DFT results

r2SCAN meta-GGA predicts that YLaSe₃ (Cmcm, no. 63) has a volume per atom of 28 A^3/atom.

r2SCAN meta-GGA gives V₃RbO₈ (P2₁/m, no. 11) a volume per atom of 14 A^3/atom.

revTPSS predicts that Pd3Te2 (Cmcm) has a volume per atom of 19 A^3/atom.

r2SCAN meta-GGA gives Zr3Mn4Si4 (Immm) a volume per atom of 16 A^3/atom.